At the r2SCAN meta-GGA level, Mg3S2Se (Immm, no. 71) shows a bulk modulus K of 76 GPa.

According to rev-vdW-DF2, RbSi (P3m1, no. 156) has a formation energy per atom of 0.1 eV per atom.

At the DSH+SOC level, NaAg4I5 (I4/mmm, no. 139) shows a calculated VBM–CBM gap of 2.5 eV.

At the SevenNet-0 (machine-learned potential) level, SrRhCoP2 (I-4m2, no. 119) (remark: without LO-TO splitting) shows an ω_max(Γ) of 341 cm^-1.